InTaN2F2 [P-4m2] by GW (G0W0 from PBE) -> theoretical Eg^dir 1.994 eV
CaYScTe2Se2 [P2/m] by PET-OMat-S (machine-learned potential) -> formation energy from the elements -1.62 eV/atom
Sc4InN5 [C2/m], +2% strain applied along the [100] axis by GGA-PBE -> V/N 12.0 Å3/atom
Sc4GeO8 [C2/m] by rSCAN (remark: doubtful: it includes the strain energy of another functional's geometry) -> formation energy from the elements -3.33 eV/atom
LaYAl2O6 [I-42m] by GGA-PBEsol -> V/N 10.4 Å3/atom
Pb2BiTaO6 [Amm2] by GGA-PBE -> theoretical Eg^dir 1.835 eV
LuF3 [P-3m1] by GGA-PBE (remark: doubtful) -> unit-cell parameter a 3.873 Å, lattice parameter c 4.252 Å, mean NN distance 2.204 Å, shortest Lu nearest-neighbour distance 2.126 Å, longest Lu–neighbour distance in the first coordination sphere 2.281 Å
NiAg2Cu4 [I4mm] by GGA-PBEsol -> formation energy from the elements 0.06 eV/atom
κ-carbide Co3AlC by GGA-PBEsol -> formation energy from the elements -0.30 eV/atom
RbNaLi2O2 [Pmn21], -1.2% uniaxial strain along [001] by PBE+D4 -> electron effective mass m* 0.46 m_0
RbMnTe2 [I-4m2], -1.5% biaxial strain in the (001) plane by GGA-PBEsol -> V/N 33.0 Å3/atom
Al4PAs3 [Pmm2], biaxially strained by +3% in the (001) plane, cell otherwise fixed by PBEsol+D3(BJ) -> hole effective mass mh* harmonically averaged over directions 0.248 m_0, elastic strain energy 20.41 meV/atom, mean in-plane stress σ∥ (positive = tensile) 4.756 GPa